First-principles data

PBEsol run on Ag₂Al [Cmmm, no. 65] (remark: without LO-TO splitting) finished: highest phonon wavenumber at q = 0 (without LO–TO splitting) = 248 cm^-1
PBEsol run on Nb2Pt [P4/nmm] (remark: without LO-TO splitting) finished: highest phonon wavenumber at q = 0 (without LO–TO splitting) = 248 cm^-1